At the r²SCAN+D3(BJ) level, a nanosheet of monoclinic niobium tin sulfide NbSn3S8 (P2/m) (2 ML) shows an electron work function of 5.8 eV. According to DFT-r2SCAN, the (010) facet of monoclinic Sr-Rh-Bi compound SrRh2Bi2 (P21/m) (4.7 Å thick film) has an electron work function of 3.4 eV.